Calculated properties

r²SCAN predicts that Y₃Sc₄Rh₆B₈ in P6/mmm has a calculated band gap E_g of 0.00 eV.